Task: estimate the B2GP-PLYP-D3(BJ)//ωB97X-D3(BJ) result for the gas-phase dissociative ionization e⁻ + Al(CH2tBu)Cl2 → AlCl2 + CH2tBu⁺ (rearranged) + 2 e⁻ (remark: not checked against measurements).
Answer: thermodynamic threshold energy at 0 K 9.84 eV

Task: estimate the r²SCAN result for a single interstitial Cu atom in a-Ta3N5 (in charge state +1, mean value across supercells) (remark: a learned potential made the glass).
Answer: Bader charge of Cu at the highest-energy point of the migration path 0.61 e, total spin moment at the transition state (TS) of the hop 0 μB, distance between Cu and the closest neighboring atom in the activated state of migration 1.93 angstrom and strain energy of the glass at the transition state of migration 1.54 eV